Calculated properties

DFT-r2SCAN run on GaAs (F-43m), Cu on Ga's site at the perfect screw dislocation, Burgers vector 1/2⟨110⟩, line along ⟨110⟩, core structure: glide set, reconstructed with a double period, one defect per 16.0 Å of line (remark: this method missed its lab check in Si) finished: defect–dislocation binding energy at E_F = E_V + 0.14 eV, positive for attraction = 0.98 eV, defect–dislocation binding energy at E_F = E_V + 0.79 eV, positive for attraction = 0.42 eV
DFT-r2SCAN run on Si (elemental silicon) (Fd-3m), Pt on an interstitial site at the Shockley partial with a 30° angle between Burgers vector and dislocation line, Burgers vector 1/6⟨112⟩, line along ⟨110⟩, glide plane (111), core structure: glide set, with its core atoms paired along the line, one defect per 15.4 Å of line (remark: this method missed its lab check) finished: E_b to the dislocation (q = 0, E_b > 0 attractive) = 1.23 eV
HSE06 on r²SCAN geometries run on SiC (carborundum) (F-43m), carbon vacancy at the full screw dislocation, Burgers vector 1/2⟨110⟩, line along ⟨110⟩, core structure: glide set, reconstructed with a double period, one defect per 12.3 Å of line (remark: the same calculation in r2SCAN missed its lab check in Si; may include the metastable core's own relaxation) finished: defect–dislocation binding energy at E_F = E_V + 0.49 eV, positive for attraction = 2.17 eV, defect–dislocation binding energy at E_F = E_V + 2.23 eV, positive for attraction = 3.34 eV